Calculated properties

Crystal  Symmetry  System  Theory  N↑ − N↓ summed over all Ga atoms [electrons]  N↑ − N↓ summed over all In atoms [electrons]  N↑ − N↓ summed over all O atoms [electrons]  N↑ − N↓ summed over all Tc atoms [electrons]  N↑ − N↓ summed over all Zn atoms [electrons]
InGaZnO4  P2/m  Tc substituting for Ga, ordered Ga/Zn rows, net charge +3, S = 1/2 spin state, roughly Cs-symmetric  PBEsol on HSE06 geometries  0.01  0.01  0.34  0.64  0.00